Calculated properties

crystal; symmetry; method; average of the 4 shortest interatomic distances from the Zr site [Å]
ordered Hf0.5Zr0.5Si2N4; Pm; DFT-PBEsol; 2.023